Calculated properties

rhombohedral KBa4Sr3Bi3Te3 (space group R3, #146) by HSE06 hybrid DFT => calculated Eg 1.75 eV
orthorhombic InAlSiTe4 (space group I222, #23) by HSE06 hybrid DFT => calculated min. direct gap 1.75 eV, calculated energy gap including spin-orbit interaction 1.51 eV
Ca11ZrC24 (space group P-1) by r2SCAN meta-GGA => shear modulus 24 GPa, E 65 GPa
Pt3Cd (space group Pm-3m) by r2SCAN meta-GGA => shear modulus 55 GPa, E 153 GPa